{"formula": "alpha-Al2O3", "sg": "R-3c", "case": "Na on Al's site, charge 0, spin 1, about C1 symmetry, nucleus: Na with 6 O at 2.04 to 2.24 Å, part of the defect, 2.1 Å from the atom with the most spin", "xc": "DD-PBE0 on HSE06 geometries", "remark": "the isotropic part lacks core polarization", "²³Na Fermi contact term [MHz]": 10.2, "b(²³Na) [A∥ = a + 2b] [MHz]": -3.57}
{"formula": "wurtzite ZnO", "sg": "P63mc, hexagonal", "case": "substitutional copper on the zinc site next to substitutional sodium on the zinc site, charge 0, spin 1, about Cs symmetry, nucleus: Na with 4 O at 2.17 to 2.25 Å, part of the defect, 3.17 Å from the atom with the most spin", "xc": "r2SCAN on HSE06 geometries", "remark": "the isotropic part lacks core polarization", "²³Na Fermi contact term [MHz]": -0.88, "b(²³Na) [A∥ = a + 2b] [MHz]": 0.65}
{"formula": "α-quartz SiO2", "case": "substitutional germanium on the silicon site next to the sodium interstitial, charge 0, spin 1/2, about C1 symmetry, nucleus: Na with 6 O at 2.19 to 2.41 Å, part of the defect, 2.76 Å from the atom with the most spin", "xc": "HSE", "remark": "this charge is never the stable one; the isotropic part lacks core polarization", "²³Na Fermi contact term [MHz]": 1.91, "b(²³Na) [A∥ = a + 2b] [MHz]": 0.43}
{"formula": "B1 MgO", "case": "substitutional sodium on the magnesium site next to substitutional sodium on the magnesium site, charge 0, spin 1, about D2h symmetry, nucleus: Na with 6 O at 2.20 to 2.30 Å, part of the defect, 2.3 Å from the atom with the most spin, mean of 2 alike", "xc": "PBEsol on HSE06 geometries", "remark": "HSE06, which gave the structure, may spread the hole too far; not a gapped ground state in this method; the isotropic part lacks core polarization", "²³Na Fermi contact term [MHz]": -4.94, "b(²³Na) [A∥ = a + 2b] [MHz]": -0.45}